Computed values

DFT-LDA predicts that ordered HfSSe0.5Te0.5 (Cm) has a density of states within about 0.4 eV of the Fermi level of 0.183 states/eV per atom.
revPBE+D3(BJ) gives AlB2As3 (P-6m2) (at 2 GPa) a density of states within about 0.4 eV of the Fermi level of 0.258 states/eV per atom.
PW91 predicts that Al2NAs (Pm) (constrained to the Ga2NAs lattice) has a density of states within about 0.4 eV of the Fermi level of 0.052 states/eV per atom.
r2SCAN+rVV10 predicts that Pt3NiSi4 (Pmc21) has a density of states within about 0.4 eV of the Fermi level of 0.257 states/eV per atom.
PBE+D3(BJ) gives SnTe2 (Fd-3m) ((001)-plane biaxial strain: +1.5%) a density of states within about 0.4 eV of the Fermi level of 0.650 states/eV per atom and a mean in-plane stress, positive in tension of 0.391 GPa.
DFT (PBE) predicts that PdAu2In3 (Cmmm) ((100)-plane biaxial strain: -1%) (remark: doubtful) has a density of states within about 0.4 eV of the Fermi level of 0.374 states/eV per atom.
DFT-LDA gives GeSi3C3Sn (P3m1) ((0001)-plane biaxial strain: -1%) a density of states within about 0.4 eV of the Fermi level of 0.179 states/eV per atom.
SCAN predicts that RuNb3O8 (Immm) (constrained to the HfNb3O8 lattice) has a density of states within about 0.4 eV of the Fermi level of 0.269 states/eV per atom.